Calculated properties

Within PBEsol+DMFT at 600 K with a fixed double counting, paramagnetic, Co5Ni3 (space group Im-3m, cubic) (double counting: fixed, bands: pbesol, kelvin: 600) is found to have a paramagnet's gap by DMFT of 0.0 eV, a mass enhancement by DMFT of 3.62, an electronic heat capacity coefficient γ by DMFT, per formula unit of 275.3 mJ/(mol K²), a paramagnet's largest lasting local moment along one axis by DMFT of 1.30 μB and a largest instantaneous local moment along one axis by DMFT of 1.76 μB.
D019 Co3Pt (u: 6.6, j: 0.84, double counting: fixed, bands: pbesol, kelvin: 573) was studied in PBEsol+DMFT at 573 K with U = 6.6 eV, J = 0.84 eV and a fixed double counting, paramagnetic, where its paramagnet's gap by DMFT equals 0.0 eV, its mass enhancement by DMFT equals 2.20, its electronic heat capacity coefficient γ by DMFT, per formula unit equals 71.1 mJ/(mol K²), its paramagnet's largest lasting local moment along one axis by DMFT equals 0.90 μB and its largest instantaneous local moment along one axis by DMFT equals 1.66 μB.
Within r²SCAN+DMFT at 600 K with a fixed double counting, paramagnetic, Hf3Mn2GaN (space group Fd-3m, cubic) (double counting: fixed, bands: r2scan, kelvin: 600) is found to have a paramagnet's gap by DMFT of 0.0 eV, a lasting local moment by DMFT of 1.70 μB and an instantaneous local moment by DMFT of 2.6 μB.
Within r²SCAN+DMFT at 600 K with a fixed double counting, paramagnetic, Zn2GaMoN4 (space group Pmn2_1, orthorhombic) (double counting: fixed, bands: r2scan, kelvin: 600) is found to have a paramagnet's gap by DMFT of 0.0 eV, a paramagnet's largest lasting local moment along one axis by DMFT of 0.70 μB and a largest instantaneous local moment along one axis by DMFT of 1.73 μB.
MoCrB4 (space group P3m1, trigonal) (double counting: fixed, bands: r2scan, kelvin: 600) was studied in r²SCAN+DMFT at 600 K with a fixed double counting, paramagnetic, where its paramagnet's gap by DMFT equals 0.0 eV, its paramagnet's largest lasting local moment along one axis by DMFT equals 1.01 μB and its largest instantaneous local moment along one axis by DMFT equals 2.15 μB.
Within PBEsol+DMFT at 600 K with a fixed double counting, paramagnetic, ScCo2Sn (space group P4/mmm, tetragonal) (double counting: fixed, bands: pbesol, kelvin: 600) is found to have a paramagnet's gap by DMFT of 0.0 eV, a mass enhancement by DMFT of 2.00, an electronic heat capacity coefficient γ by DMFT, per formula unit of 31.6 mJ/(mol K²), a paramagnet's largest lasting local moment along one axis by DMFT of 0.51 μB and a largest instantaneous local moment along one axis by DMFT of 1.44 μB.
Within PBEsol+DMFT at 600 K with a fixed double counting, paramagnetic, Co10SnB3 (space group Fm-3m, cubic) is found to have a paramagnet's gap by DMFT of 0.0 eV, a mass enhancement by DMFT of 1.97, an electronic heat capacity coefficient γ by DMFT, per formula unit of 163.3 mJ/(mol K²), a largest instantaneous local moment along one axis by DMFT of 1.56 μB and a paramagnet's largest lasting local moment along one axis by DMFT of 0.65 μB.
TiMnSi (space group Pnma, orthorhombic) (double counting: fixed, bands: pbesol, kelvin: 600) was studied in PBEsol+DMFT at 600 K with a fixed double counting, paramagnetic, where its paramagnet's gap by DMFT equals 0.0 eV, its paramagnet's largest lasting local moment along one axis by DMFT equals 1.70 μB and its largest instantaneous local moment along one axis by DMFT equals 2.52 μB.
Within r²SCAN+DMFT at 600 K with a fixed double counting, paramagnetic, Nb5Fe4Pd (space group C2/m, monoclinic) (double counting: fixed, bands: r2scan, kelvin: 600) is found to have a paramagnet's gap by DMFT of 0.0 eV, a paramagnet's largest lasting local moment along one axis by DMFT of 0.99 μB and a largest instantaneous local moment along one axis by DMFT of 2.04 μB.
CrNb12O9 (space group I4mm, tetragonal) (double counting: following, bands: pbesol, kelvin: 600) was studied in PBEsol+DMFT at 600 K, paramagnetic, where its paramagnet's gap by DMFT equals 0.0 eV, its paramagnet's largest lasting local moment along one axis by DMFT equals 2.23 μB and its largest instantaneous local moment along one axis by DMFT equals 2.91 μB.
Ba2MoN3 (space group Cmce) (double counting: following, bands: r2scan, kelvin: 600) was studied in r²SCAN+DMFT at 600 K, paramagnetic, where its paramagnet's gap by DMFT equals 0.0 eV, its mass enhancement by DMFT equals 1.10, its paramagnet's largest lasting local moment along one axis by DMFT equals 0.10 μB and its largest instantaneous local moment along one axis by DMFT equals 1.66 μB.
Within PBEsol+DMFT at 600 K with a fixed double counting, paramagnetic, La2CoN3 (space group Immm, orthorhombic) (double counting: fixed, bands: pbesol, kelvin: 600) is found to have a paramagnet's gap by DMFT of 0.0 eV, a paramagnet's largest lasting local moment along one axis by DMFT of 1.30 μB and a largest instantaneous local moment along one axis by DMFT of 1.79 μB.